Task: estimate the PBEsol result for Sb substituting for S (next to 3 Cd and 1 Mg) in MgCdSSe (P3m1) (1 in 8) (remark: doubtful: the moment doesn't fit the electron count, so bands are partly filled on this k-mesh).
Answer: M_tot per cell 0.556 μ_B and highest spin magnetic moment among all atomic sites 0.167 μ_B

Q: What does r²SCAN+rVV10 give for a Pb_In center in zinc indium aluminum oxide Zn₂In₃AlO₈ (R-3m, no. 166) (1 in 6) (remark: doubtful)?
A: The M_tot per cell is 0.125 μ_B and the highest spin magnetic moment among all atomic sites is 0.025 μ_B.

Q: What does TASK give for a Ru_Ca center in cubic calcium difluoride (1 in 8)?
A: The M_tot per cell is 4 μ_B and the highest spin magnetic moment among all atomic sites is 3.574 μ_B.

Task: estimate the PBEsol result for an As_Se center (site 3 of 10) in a sheet of hafnium tin platinum selenide Hf₂Sn₂PtSe₁₀ (5% As) (remark: doubtful).
Answer: M_tot per cell 0.255 μ_B and highest spin magnetic moment among all atomic sites 0.034 μ_B